Computed values

Task: estimate the vdW-DF3-opt2 result for Cl₃Mo (space group P-62m, hexagonal).
Answer: calculated minimum vertical gap between the valence and conduction bands 1.23 eV